When the (100) surface of AgGaS2 (space group P21/c) is calculated with r²SCAN, the surface energy is 0.3 J/m².

We ran r2SCAN+rVV10 on VBi$_3$ (space group Cmce) and found that its cell volume per atom is 27 Å³/atom.

We ran r2SCAN+rVV10 on Cu4SnO4 (space group P2/c) and found that its magnetic moment per atom is 0.0 μB/atom.

We ran r2SCAN+rVV10 on PdScAlTe$_5$ (space group P2/m) and found that its calculated density is 5.62 g/cm3, its decomposition energy (negative if stable) is 133 meV atom⁻¹, its E$_{coh}$ is 3.73 eV per atom and its electronic density of states at the Fermi level N(E$_F$) is 0.32 per eV per atom.